slab model of the orthorhombic Pca21 HfO2 (011) surface (free-standing, 8 cation layers), polar axis along c, 4 H2O adsorbed on each surface per 37 Å² cell by r2SCAN+rVV10 (remark: not checked against measurements; some molecules are loosely bound and turn easily; sensitive to the arrangement of H; the k-mesh can miss a band edge) → ionisation potential at the positive polar surface 4.66 eV, E_vac − E_VBM at the negative polar surface 5.98 eV, Eea (positively polarised face) 1.46 eV, χ (P⁻ surface) 2.78 eV, calculated bandgap (counting any surface states) 3.19 eV